| crystal | space group | theory | formation enthalpy [eV atom⁻¹] |
|---|---|---|---|
| Co9Ag7 | P3m1 | PBEsol | 0.29 |